At the DFT-HSE06 level, a defect pair of a vacancy on the oxygen sublattice and an yttrium-on-hafnium substitution in ferroelectric orthorhombic hafnia (ground-state structure at each charge state q) (remark: the supercell may bias an open shell's anisotropy; its two charges lie on unlike sites or axes; not checked against measurements) shows a transition level above the valence band top at a hydrostatic volume change of -1.5% (0/-1) of 4.443 eV, a transition level above the valence band top at a hydrostatic volume change of +1.5% (0/-1) of 4.415 eV, a transition level above the valence band top at -2% biaxial strain in the (001) plane (0/-1) of 4.494 eV, a transition level above the valence band top at +2% biaxial strain in the (001) plane (0/-1) of 4.340 eV, a transition level above the valence band top at -1% strain under uniaxial stress along [100] (0/-1) of 4.415 eV and a transition level above the valence band top at +1% strain under uniaxial stress along [100] (0/-1) of 4.441 eV.
At the DFT-HSE06 level, a defect pair of a silicon-on-aluminum substitution and a lithium-on-aluminum substitution in wurtzite aluminum nitride (ground-state structure at each charge state q) (remark: not checked against measurements) shows a transition level above the valence band top at a hydrostatic volume change of -1.5% (0/-1) of 1.350 eV, a transition level above the valence band top at a hydrostatic volume change of +1.5% (0/-1) of 1.355 eV, a transition level above the valence band top at -2% biaxial strain in the (001) plane (0/-1) of 1.454 eV, a transition level above the valence band top at +2% biaxial strain in the (001) plane (0/-1) of 1.216 eV, a transition level above the valence band top at -1% strain under uniaxial stress along [100] in the most favourable orientation (0/-1) of 1.375 eV and a transition level above the valence band top at +1% strain under uniaxial stress along [100] in the most favourable orientation (0/-1) of 1.326 eV.
At the DFT-HSE06 level, a defect pair of a boron-on-gallium substitution and antisite arsenic on the gallium sublattice in cubic gallium arsenide (ground-state structure at each charge state q) shows a transition level above the valence band top at a hydrostatic volume change of -1.5% (+1/0) of 0.746 eV, a transition level above the valence band top at a hydrostatic volume change of +1.5% (+1/0) of 0.729 eV, a transition level above the valence band top at -2% biaxial strain in the (001) plane in the most favourable orientation (+1/0) of 0.613 eV, a transition level above the valence band top at +2% biaxial strain in the (001) plane in the most favourable orientation (+1/0) of 0.516 eV, a transition level above the valence band top at -1% strain under uniaxial stress along [110] in the most favourable orientation (+1/0) of 0.663 eV and a transition level above the valence band top at +1% strain under uniaxial stress along [110] in the most favourable orientation (+1/0) of 0.646 eV.
According to DFT-HSE06, Bi on Ge's site next to a vacancy of Ge in diamond-cubic Ge [Fd-3m] (in its lowest form at each charge) (remark: the spin is unsure) has a transition level above the valence band top at a hydrostatic volume change of -1.5% (0/-1) of 0.164 eV, a transition level above the valence band top at a hydrostatic volume change of +1.5% (0/-1) of 0.178 eV, a transition level above the valence band top at -2% biaxial strain in the (001) plane in the most favourable orientation (0/-1) of 0.212 eV, a transition level above the valence band top at +2% biaxial strain in the (001) plane in the most favourable orientation (0/-1) of 0.049 eV and a transition level above the valence band top at +1% strain under uniaxial stress along [110] in the most favourable orientation (0/-1) of 0.138 eV.
At the DFT-HSE06 level, a defect pair of a zinc-on-aluminum substitution and a calcium-on-aluminum substitution in α-aluminum oxide [No. 167] (ground-state structure at each charge state q) (remark: the supercell may bias an open shell's anisotropy; not checked against measurements) shows a transition level above the valence band top at a hydrostatic volume change of -1.5% (0/-1) of 1.273 eV, a transition level above the valence band top at a hydrostatic volume change of +1.5% (0/-1) of 1.329 eV, a transition level above the valence band top at -2% biaxial strain in the (001) plane (0/-1) of 1.284 eV, a transition level above the valence band top at +2% biaxial strain in the (001) plane (0/-1) of 1.140 eV, a transition level above the valence band top at -1% strain under uniaxial stress along [100] in the most favourable orientation (0/-1) of 1.304 eV and a transition level above the valence band top at +1% strain under uniaxial stress along [100] in the most favourable orientation (0/-1) of 1.290 eV.
According to DFT-HSE06, a defect pair of a chlorine-on-oxygen substitution and a calcium-on-zirconium substitution in monoclinic zirconium dioxide (ground-state structure at each charge state q) (remark: the supercell may bias an open shell's anisotropy; unreliable, as a carrier is only weakly bound; not checked against measurements) has a transition level above the valence band top at a hydrostatic volume change of -1.5% (-1/-2) of 5.143 eV, a transition level above the valence band top at a hydrostatic volume change of +1.5% (-1/-2) of 5.059 eV, a transition level above the valence band top at -2% biaxial strain in the (001) plane (-1/-2) of 5.206 eV, a transition level above the valence band top at +2% biaxial strain in the (001) plane (-1/-2) of 5.026 eV, a transition level above the valence band top at -1% strain under uniaxial stress along [100] (-1/-2) of 5.137 eV and a transition level above the valence band top at +1% strain under uniaxial stress along [100] (-1/-2) of 5.048 eV.
According to DFT-HSE06, a defect pair of fluorine at an interstitial site and a molybdenum-on-indium substitution in c-indium(III) oxide (ground-state structure at each charge state q) (remark: the supercell may bias an open shell's anisotropy; not checked against measurements) has a transition level above the valence band top at a hydrostatic volume change of -1.5% (+1/0) of 2.558 eV, a transition level above the valence band top at -2% biaxial strain in the (001) plane in the most favourable orientation (+1/0) of 2.548 eV, a transition level above the valence band top at -1% strain under uniaxial stress along [110] in the most favourable orientation (+1/0) of 2.555 eV and a transition level above the valence band top at +1% strain under uniaxial stress along [110] in the most favourable orientation (+1/0) of 2.573 eV.
At the DFT-HSE06 level, a defect pair of a vacancy on the sulfur sublattice and a silver-on-zinc substitution in cubic zinc sulphide (ground-state structure at each charge state q) (remark: not checked against measurements) shows a transition level above the valence band top at a hydrostatic volume change of -1.5% (+1/-1) of 1.611 eV, a transition level above the valence band top at a hydrostatic volume change of +1.5% (+1/-1) of 1.928 eV, a transition level above the valence band top at -2% biaxial strain in the (001) plane in the most favourable orientation (+1/-1) of 1.544 eV, a transition level above the valence band top at +2% biaxial strain in the (001) plane in the most favourable orientation (+1/-1) of 1.852 eV, a transition level above the valence band top at -1% strain under uniaxial stress along [110] in the most favourable orientation (+1/-1) of 1.692 eV and a transition level above the valence band top at +1% strain under uniaxial stress along [110] in the most favourable orientation (+1/-1) of 1.796 eV.